First-principles data

O at the Σ7 (111) twist grain boundary in fcc Cu, 0.86 solute atoms per nm²
functional: PBEsol
remark: the same calculation in r2SCAN missed its lab check
segregation energy at the most stable site, relative to the most stable site in bulk Cu (negative = bound): -0.81 eV